DFT results

antimony(III) oxyfluoride (SbOF) [Pnma]; HSE06; theoretical E$_g$: 4.7 eV
LiMgGa3As4 [P-43m]; HSE06+D3; theoretical E$_g$: 1.3 eV
La$_3$In$_3$SnTe$_7$ [R3]; DD-r²SCANH with spin-orbit coupling; theoretical E$_g$: 1.3 eV
C$_4$H$_8$O$_2$N$_4$ [P$\bar{1}$]; HSE06+D3; theoretical E$_g$: 3.0 eV
orthorhombic dicalcium germanide; HSE06; theoretical E$_g$: 0.7 eV
CaPa2N4 [Fd-3m]; HSE06; theoretical E$_g$: 3.5 eV
CsNaSiF6 [F-43m]; HSE06; theoretical E$_g$: 9.1 eV
NaNbN2 [R-3m]; r²SCAN+rVV10; theoretical E$_g$: 1.3 eV
SnO2 [Pnma]; HSE06; theoretical E$_g$: 3.3 eV; vs measured: SnO2 (P42/mnm): band gap = 3.6 eV (bulk)
zinc tantalate (ZnTa$_2$O$_6$) [R3]; GW (G₀W₀@r²SCAN); theoretical E$_g$: 5.3 eV; vs measured: ZnTa2O6 (Pbcn): band gap = 4.36 eV
Li2AuSb [F-43m]; HSE06; theoretical E$_g$: 0.0 eV
NbO$_2$(ClO$_2$) [Pc]; r²SCAN+rVV10; theoretical E$_g$: 2.3 eV